compound, space group, case, method, remark, enthalpy referenced to the body-centred cubic phase [meV/atom]
hcp Mn, P63/mmc, pressure: 6 GPa, PBEsol, doubtful, -119.1